r²SCAN with a full core hole run on InGaZnO4 quenched into the amorphous state at 3 K ps⁻¹, O atom (neighbours Ga at 1.86 Å (which has 4 O), Zn at 1.98 Å (5 O), Ga at 2.09 Å (6 O), In at 2.39 Å (3 O); 3.49 Å from the defect) at an O vacancy (charge 0; the missing O was bonded to 1 In, 1 Ga and 2 Zn; nearest metals In at 1.5 Å, Ga at 1.8 Å, Zn at 2.2 Å, Zn at 2.7 Å and Ga at 3.5 Å), smeared by 1 eV, energy axis anchored to the peak position measured for ZnO (remark: not checked against measurements; a learned potential made the glass; includes a lasting rearrangement of the glass) finished: O K-edge absorption cross section at the 1st of 2 peaks = 1.22 Mb, O K-edge XAS peak cross-section (peak 2 of 2) = 0.79 Mb